Computed values

r2SCAN meta-GGA run on NbReS4, nanosheet, +4.8% equibiaxial in-plane strain finished: mean electron mass = 1.47 electron masses
MACE-MPA-0+D3(BJ) (machine-learned potential) run on LaYS3 (P3m1), +1% uniaxial strain along [11-20] finished: energy relative to the unstrained cell = 0.196 meV/atom, uniaxial stress, positive in tension = 0.264 GPa
MS2 run on Ca2MgHgN2I2 (Cmm2) finished: mean electron mass = 0.39 electron masses
DFT (PBEsol) run on KLaZrNbO6 (F-43m) finished: volume = 13.4 Å³ per atom